DFT results

| crystal | symmetry | system | theory | remark | result |
|---|---|---|---|---|---|
| bare Mo(110) | - | trimethylaluminium adsorbed, 1.12 nm² cell | r²SCAN+rVV10 | a lower, reacted state exists | adsorption-induced dipole moment per cell, positive if its positive end points away from the surface 0.41 e Å; adsorption-induced work function change -0.70 eV; ΔZPE for adsorption -0.01 eV; ΔS_ads^harm at 250 °C, 1 bar -218 J/(mol K) |
| amorphous Ga2O3 | - | Ga atom (neighbours O at 1.86, 1.86, 1.89 and 1.90 Å; nearest metal Ga at 2.90 Å; 2.35 Å from the defect) at interstitial H (charge 0; as a hydroxyl; nearest metals Ga at 2.4 Å, Ga at 2.6 Å, Ga at 2.6 Å, Ga at 3.2 Å and Ga at 3.2 Å) | LAK on r²SCAN geometries | not checked against measurements; a learned potential made the glass; the isotropic part lacks core polarization; this form is never the stable one in HSE06 | isotropic hyperfine coupling a_iso of gallium-69 58.9 MHz; principal ⁶⁹Ga hyperfine coupling constant of smallest magnitude 56.4 MHz; ⁶⁹Ga hyperfine tensor eigenvalue of second-largest magnitude 57.7 MHz; largest-magnitude principal component of the gallium-69 hyperfine interaction 62.7 MHz |
| reaction Ti(CH3CH(CH3)O)2(NH)* → Ti(CH3CH(CH3)O)(NH)* + CH3CH(CH3)O* on N/Ti-terminated TiN(100) | - | - | rev-vdW-DF2 | this method puts whole depositions too far uphill | ΔEr (each adsorbed species calculated separately) 1.16 eV |
| monoclinic (P21/c) ZrO2 with Gd on 12.5% of the cation sites, Ti on 6.25% of the cation sites and compensating vacancies on 3.12% of the O sites | - | stress-free, one quasi-random Zr26Gd4Ti2O62 cell | DFT (PBEsol) | - | tr(ε^S)/3 (static, relative) 21.9; minimum principal value of the static relative permittivity tensor at fixed strain 17.4; second-largest principal static permittivity at constant strain 22.3; largest principal static dielectric constant at fixed strain 26.0 |
| lone ruthenium (Ru) atom on free-standing monolayer h-BN with an isolated B vacancy, lattice stretched 4% in both in-plane directions | - | - | RPBE on r²SCAN+rVV10 geometries | the same calculation in r2SCAN+rVV10 missed its lab check | E_ads at the most favorable site, referenced to the isolated atom, positive for binding 8.31 eV; transition-state energy for penetration relative to the free atom -7.02 eV; energy at the global minimum site vs. adatom on the pristine sheet -7.57 eV; saddle-point energy for permeation through the sheet, relative to an adatom on the pristine sheet -6.29 eV |
| gallium arsenide (GaAs) | F-43m | pure shear stress on the (110) plane in the [1-10] direction | DFT (PBEsol) | - | true shear stress τ at γ = 1.4% 0.42 GPa; true shear stress τ at γ = 3.5% 1.05 GPa; true shear stress τ at γ = 7% 2.06 GPa; true shear stress τ at γ = 10.5% 3.00 GPa; true shear stress τ at γ = 14% 3.84 GPa; true shear stress τ at γ = 17.5% 4.58 GPa |
| amorphous InGaZnO_x (In/Ga/Zn molar ratio 4/1/1) | - | O atom (bonded to 3 In and 1 Zn at 1.97 to 2.43 Å), quenched sample no. 1, free of defects | HSE06 on r²SCAN geometries | such values missed their lab check; a learned potential made the glass | oxygen-17 quadrupolar coupling C_Q 1.55 MHz |
| amorphous InGaZnO4 | - | Zn atom (neighbours O at 1.93, 1.97, 2.01 and 2.10 Å; nearest metal Zn at 3.05 Å; 4.52 Å from the defect) at an O vacancy holding one H (charge 0; as H on metal; the missing O was bonded to 2 Ga and 1 Zn; nearest metals Ga at 1.9 Å, Zn at 2.5 Å, Ga at 2.9 Å, Ga at 3.0 Å and In at 3.6 Å) | HSE06 on r²SCAN geometries | a learned potential made the glass; this form is never the stable one in HSE06 | l = 0 component of the spin population in the atom's PAW augmentation sphere 0.003 electrons; p-projected spin density integrated over the atomic PAW sphere 0.003 electrons; on-site d spin population (PAW sphere) 0.001 electrons |
| anatase titanium dioxide | I41/amd | magnesium–hydrogen defect pair (Mg(Ti)–H(i)), defect charge of -1 | r2SCAN meta-GGA | such values missed their lab check | initial-state O 1s core-level binding energy shift relative to the pristine crystal for an atom 1.1 Å from the defect center 0.32 eV; initial-state O 1s core-level binding energy shift relative to the pristine crystal for an atom 2.0 Å from the defect center -0.43 eV; ΔEB(O 1s) relative to the perfect crystal (initial state, mean of 2 atoms 2.2 Å from the defect centre) -0.36 eV; ΔEB(O 1s) relative to the perfect crystal (initial state, mean of 2 atoms 2.9 Å from the defect centre) -0.09 eV; initial-state O 1s core-level binding energy shift relative to the pristine crystal for an atom 3.0 Å from the defect center -0.44 eV; initial-state O 1s core-level binding energy shift relative to the pristine crystal for an atom 3.2 Å from the defect center -0.05 eV |
| SiO2/Si3N4 interface | - | Si atom (bonded to 3 O at 1.60 to 1.66 Å and 1 N at 1.69 Å; 1.1 Å into the amorphous Si3N4 from the interface) in a stack | HSE06 hybrid DFT | one small model of the interface | ground-state IAO charge of Si 1.71 e |
| surface decomposition of Si3H8* to SiH3SiH2SiH2* + H* on the Si termination of Mo3Si(110) | - | - | harmonic transition-state theory on r²SCAN+rVV10//rev-vdW-DF2 | the same calculation in rev-vdW-DF2 missed its lab check on barriers; an adsorbate has partly split; it probably has a faster way to split | 300 °C reverse rate constant per site at unit coverages, log10(k/s⁻¹) 10.6 |
| amorphous indium zinc oxide with an atomic In:Zn ratio of 2:1 | - | O atom (bonded to 2 In and 2 Zn; 3.39 Å from the defect) at an O vacancy (charge 0; the missing O was bonded to 3 In; nearest metals In at 1.4 Å, In at 2.1 Å, In at 2.4 Å, In at 3.3 Å and In at 3.3 Å) | r2SCAN meta-GGA | such values missed their lab check; a learned potential made the glass | oxygen-17 quadrupolar coupling C_Q 2.56 MHz; quadrupolar asymmetry 0.69 |
| gas-phase reaction Ru(MeCp)2 → Ru(MeCp) + MeCp | - | - | a collision-limit estimate on ωB97M-V//PBE0-D3(BJ) with Lindemann falloff | not checked against measurements; unsure, as CCSD(T) disagrees | log10 of an upper bound on the rate constant in s⁻¹ at 300 °C, in 100 Pa of N2 -30.0 |
| wurtzite Al0.86Sc0.14N(0001) capacitor with short-circuited Mo(111) electrodes | - | 8 cation planes thick, ordered alloy with zigzag chains of the rarer cation, bcc Mo strained to fit the film, abrupt single-domain model, at the interface that the polarization points away from | r²SCAN+rVV10 | not checked against measurements; the electrode is strained by up to 5.8% | d(outermost film cations–first electrode plane) 2.34 Å; buckling Δz of the first electrode plane 0.02 Å; σ_Bader (electrode half next to the interface) 3.73 e/nm²; average net Bader charge of the outermost N in the film -2.10 e; signed distance from the film's outermost cation plane to its outermost nitrogen atom (outward positive) 0.71 Å |
| an isolated pair of neutral Se and Nb atoms | - | lowest electronic state found, head-on collision, by centre-of-mass energy | scalar-relativistic PBE0 | not checked against measurements | r_min at 1000 eV 0.624 Å; r_min at 3000 eV 0.4478 Å |
| Pd-site Pb in amorphous Pd78Cu6Si16 | - | averaged over sites | RPBE on r²SCAN geometries | the same calculation in r2SCAN missed its lab check; a learned potential made the glass; only 1 site gave a value; sites were chosen for an easy hop of the host's atom | activation energy of the vacancy hop relative to that of Pd itself (difference in barriers minus vacancy binding) -0.23 eV |